crystal  symmetry  case  experiment  method  remark  result
ordered W$_{0.5}$Mo$_{0.5}$O$_{3}$  No. 225  under biaxial strain of +3% in the (001) plane, other dimensions fixed  -  DFT-PBEsol  -  mean distance to the nearest neighbour 1.894 Å; shortest distance from O to its first shell of neighbours 1.844 Å; longest distance from O to its first shell of neighbours 1.982 Å
YTaO4  P-4m2  -  YTaO4 (phase not stated): optical gap = 5.1 eV (absorbance spectrum)  GW (G0W0@LDA)  -  calculated band gap 4.02 eV
Ga7PAs5Sb  R3m  -  -  GFN1-xTB (tight binding)  -  elastic constant C44 24.43 GPa; Poisson's ratio (Hill average) 0.300; Vickers hardness (empirical estimate) 4.029 GPa; longitudinal speed of sound in a polycrystal 4.358 km/s; transverse speed of sound in a polycrystal 2.330 km/s; elastic Debye temperature 266.8 K
Cu2In2SSe3  C2  -  -  PET-OMAD-S (machine-learned potential)  -  shear modulus (Hill average) 20.72 GPa; Young's modulus (Hill average) 56.00 GPa
K2TiMoO6  P4/mmm  -  -  DFT-PBEsol  -  density of states within about 0.2 eV of the Fermi level 0.093 states/eV per atom
LaAu$_{2}$Si$_{2}$ (lanthanum gold silicide)  No. 139  -  -  PET-OMAD-S (machine-learned potential)  -  formation energy -0.71 eV per atom
intermetallic Cu$_{3}$Au$_{3}$Sn$_{2}$  No. 38  -  -  r2SCAN+rVV10  -  density of states within about 0.2 eV of the Fermi level 0.251 states/eV per atom
intermetallic Co$_{3}$Mn  No. 221  under biaxial strain of +1% in the (001) plane, other dimensions fixed  -  DFT-PBEsol  doubtful  mean distance to the nearest neighbour 2.434 Å; shortest distance from Mn to its first shell of neighbours 2.434 Å; longest distance from Mn to its first shell of neighbours 2.446 Å
rock-salt zinc telluride  No. 225  -  ZnTe (cubic, F-43m): density = 5.67 g/cm³ (single crystal)  DFT-PBE  -  density 6.718 g/cm³; mean distance to the nearest neighbour 2.878 Å; lattice constant a 5.757 Å; mean distance from the Zn site to its 6 nearest neighbours 2.878 Å
InGa$_{2}$N$_{3}$ (indium gallium nitride)  No. 156  -  -  PBEsol+D3(BJ)  -  volume 12.8 Å³ per atom
emplectite (CuBiS$_{2}$)  -  +1.5% uniaxial deformation along [100]  -  DFT-PBE  -  mean electron effective mass 0.44 electron masses
MgZnO2  Pm  +1.5% shear strain between [001] and [010]  -  GLLB-SC  doubtful  hole mass (harmonic mean over directions) 1.003 m_e
VTaSi4  C2/m  -  -  SevenNet-0 (machine-learned potential)  -  shear modulus (Hill average) 64.00 GPa; Young's modulus (Hill average) 171.9 GPa; Poisson's ratio (Hill average) 0.343; longitudinal speed of sound in a polycrystal 6.253 km/s; transverse speed of sound in a polycrystal 3.055 km/s; elastic Debye temperature 425.0 K
K2CoPdF6  P4/mmm  on the lattice of K2CoNiF6  -  DFT-PBEsol  doubtful: a missing or small moment may come from starting with too little spin, or none  net magnetic moment 0.25 μB per atom
PbGe$_{3}$ (lead germanide)  No. 160  -  -  rev-vdW-DF2  -  calculated band gap 0.00 eV
Pt$_{3}$NiGeSi$_{3}$  No. 6  P = 16 GPa  -  DFT-PBE  -  density of states within about 0.2 eV of the Fermi level 0.252 states/eV per atom
SrGeCrNbO$_{6}$  No. 216  -  -  DFT-PBE  doubtful  hole mass (harmonic mean over directions) 2.224 m_e
intermetallic Au$_{2}$Cu$_{2}$InAl  No. 187  -  -  LDA (VWN)  -  calculated band gap 0.00 eV
Hf$_{3}$NbC$_{4}$ (hafnium niobium carbide)  No. 221  P = 8 GPa  -  DFT-PBEsol  doubtful  density of states at the Fermi level 0.198 states/eV per atom
Pb$_{2}$SnTiO$_{6}$ (lead tin titanium oxide)  No. 225  -  -  SevenNet-l3i5 (machine-learned potential)  -  volume 13.3 Å³ per atom
intermetallic Ta$_{2}$VMn  No. 10  -  -  vdW-DF-cx  -  calculated band gap 0.00 eV
AuCoAs$_{2}$ (gold cobalt arsenide)  No. 164  -  -  WC  -  density of states within about 0.2 eV of the Fermi level 0.670 states/eV per atom; mean Fermi velocity 4.185 10⁵ m/s
Li$_{3}$Co$_{3}$OF$_{7}$  No. 8  -  -  PBE+U  -  volume 11.2 Å³ per atom
ordered Ta$_{0.5}$Nb$_{0.5}$Cr$_{2}$  No. 216  under biaxial strain of -2% in the (001) plane  -  SevenNet-l3i5 (machine-learned potential)  -  volume 13.8 Å³ per atom
TiWS$_{2}$Te$_{2}$  No. 156  -  -  r2SCAN+D3(BJ)  -  density 6.877 g/cm³; mean distance to the nearest neighbour 2.530 Å; lattice constant a 3.428 Å; lattice constant c 13.08 Å; mean distance from the W site to its 6 nearest neighbours 2.584 Å
intermetallic Ta$_{2}$W$_{3}$  No. 69  under biaxial strain of +1.2% in the (010) plane  -  DFT-PBEsol  -  volume 16.5 Å³ per atom
ScAuGe  P63mc  +2% biaxial strain in the (11-20) plane  -  SCAN  doubtful: the average over energy may be far from the value at the Fermi level itself, and can even change the other way  density of states within about 0.2 eV of the Fermi level 0.359 states/eV per atom
FeB-type TiSi  Pnma  -0.5% uniaxial strain along [010]  -  DFT-PBEsol  without LO-TO splitting  highest zone-center phonon frequency 468 cm⁻¹
HfWS$_{3}$Se  No. 156  cell parameters taken from ReWS$_{3}$Se  -  TPSS  -  density of states at the Fermi level 0.228 states/eV per atom
Li2Ba2PAs  Pmm2  -  -  PET-MAD-S 1.6 (machine-learned potential)  -  shear modulus (Hill average) 23.67 GPa; Young's modulus (Hill average) 58.42 GPa; Poisson's ratio (Hill average) 0.234; longitudinal speed of sound in a polycrystal 4.052 km/s; transverse speed of sound in a polycrystal 2.388 km/s; elastic Debye temperature 264.9 K
PbSi$_{4}$C$_{5}$  No. 160  -  -  DFT-PBE  -  hole mass (harmonic mean over directions) 0.610 m_e
YTiS$_{3}$ (yttrium titanium sulfide)  No. 221  -  -  PET-OMat-S (machine-learned potential)  -  formation energy -1.26 eV per atom